| formula | case | functional | remark | net per-cycle Ir growth at 200 °C [atoms/nm²] |
|---|---|---|---|---|
| thermally activated ALD of Ir on the (111) face of iridium by dosing Ir(EtCp)(1,3-cyclohexadiene), then HI and finally H2 in each cycle | doses: 10 Pa for 2 s then 100 Pa for 10 s then 100 Pa for 10 s, with 5 s purges, chd: 1,3-cyclohexadiene | a mean-field microkinetic model on optB88-vdW//rev-vdW-DF2 (worse than guessing on published processes) | this model missed its lab check; the model has no sink for the precursor's carbon, so any that stays limits growth; no growth of Ir; that may be false, as this functional puts deposition too far uphill | 0.00 |